First-principles data

Task: estimate the r²SCAN result for an H atom (of a hydroxyl; nearest O at 0.969 and 2.55 Å; its O has Ga at 2.04 Å (which has 5 O), In at 2.23 Å (6 O), In at 2.32 Å (6 O)) at interstitial H (charge -1; as a hydroxyl; nearest metals Ga at 2.5 Å, In at 2.7 Å, In at 2.9 Å, In at 2.9 Å and In at 3.0 Å) in non-crystalline In–Ga–Zn oxide with [In]:[Ga]:[Zn] = 3:2:1 (remark: such values missed their lab check, which had only other elements; a learned potential made the glass; it may ionize in a larger cell; metals trap two of the electrons, and in HSE06 such forms are almost never as stable as charge +1; includes a lasting rearrangement of the glass).
Answer: ²H quadrupole coupling C_Q (eQV_zz/h) 0.292 MHz and quadrupole asymmetry parameter η 0.05

Q: What does transition-state theory on HSE06-D3(BJ)//r²SCAN+rVV10 give for the reaction GeH4(g) → GeH3* + H* (dissociative adsorption; GeH3 goes to the In atom and H to the N atom) at two bonded surface atoms (bare In and bare N) on clean InN(10-10) (1.61 nm² cell) (remark: r2SCAN+rVV10 missed its lab check on barriers; the saddle may be that of another motion)?
A: The log10[k(400 °C)/s⁻¹], starting from an intermediate is 2.8, the log10[k(550 °C)/s⁻¹], starting from an intermediate is 4.6 and the log10[k(700 °C)/s⁻¹], starting from an intermediate is 5.9.

Q: What does r²SCAN on HSE06 geometries give for Au on Si's site in 3C-SiC (space group F-43m) (3C polytype, charge 0, spin 3/2, about Td symmetry)?
A: The total spin-up minus spin-down population of the Au atoms is 0.57 electrons, the total spin-up minus spin-down population of the C atoms is 2.17 electrons and the total spin-up minus spin-down population of the Si atoms is 0.26 electrons.

Q: What does r²SCAN give for an indium-on-arsenic antisite in CuAu-I ordered In0.5Ga0.5As (space group P-4m2, #115) (ordered alloy, lowest-energy configuration for each charge state) (remark: the spin is unsure; not checked against measurements)?
A: The (+/0) CTL above the VBM is 0.05 eV, the d(ET − EV)/dp, +1/0 level is -26 meV/GPa and the pressure coefficient of the (+1/0) transition level relative to the conduction band, as depth below the CBM is 122 meV/GPa.